DFT results

## ZrSiGeO6 [P2]
PBE results
heat of formation: -2.48 eV per atom

## Al3NP2 [P3m1], neutral Li interstitial, 24-atom cell, from the pure elements
PBEsol results
E_form: -0.33 eV

## Al2PSb [Cm]
SevenNet-l3i5 (machine-learned potential) results
B_0: 59 GPa

## CrNbS4 [P-6m2], Co substituting for Cr, 1 in 4
LDA results
remark: doubtful
energy of substitution: 1.87 eV

## La2O2Se [P-3m1], (11-20) surface, 8.1 Å film
PBE results
remark: doubtful: it includes the strain energy of another functional's geometry
surface energy σ: 0.78 J m⁻²

## AuMg₅ [R32, rhombohedral], Pt substitutional on Au (Pt_{Au}), 1 out of 4
PBEsol results
energy of substitution: -0.48 eV

## LiGaS2, (11-20) film, about 8 Å thick (on the ordered crystal's own axes)
PBE+D3(BJ) results
ionization potential: 6.08 eV

## AuCuPdSn₂ [P3m1, trigonal]
r²SCAN results
cell volume per atom: 19.0 Å^3/atom

## MgZn4O5 [I4/mmm], Cu substituting for Zn (site 2 of 2), 1 in 20
r²SCAN results
total magnetic moment per cell: 1 Bohr magnetons
maximum local spin moment: 0.661 Bohr magnetons

## BiLi₂NbO₆ [R-3, rhombohedral], Sn substitutional on Bi (Sn_{Bi}), doped with 25% tin
PBEsol results
unit-cell parameter a: 5.204 Å
lattice constant c: 14.26 Å
mean distance between the dopant and its 6 nearest neighbours: 2.072 Å
relative change in mean atomic volume: -0.641 %

## Al₃As₄In(010) surface [Cm, monoclinic], film 10.2 angstroms in thickness
HSE06@PBE results
calculated E_g^dir: 1.802 eV

## Na2Li4InSb [R-3m], neutral Sb-on-Li antisite (next to 3 In, 6 Li, 4 Na and 1 Sb), 32-atom cell
PBE+D3 results
near-Fermi-level density of states (DOS, window half-width ≈ 0.4 eV): 0.253 states/eV per atom